Simulation summary

* hexagonal Ta3SbS8 (P6_3mc): HSE06 theoretical electronic band gap Eg with SOC included 0.00 eV
* monoclinic FrPtSb (P2_1/c): r²SCAN+rVV10 theoretical electronic band gap Eg with SOC included 0.00 eV
* orthorhombic AsTe2 (Pnma): r²SCAN+rVV10 theoretical electronic band gap Eg with SOC included 0.00 eV
* orthorhombic Hf2PdPt3 (Pmc2_1): r2SCAN theoretical electronic band gap Eg with SOC included 0.00 eV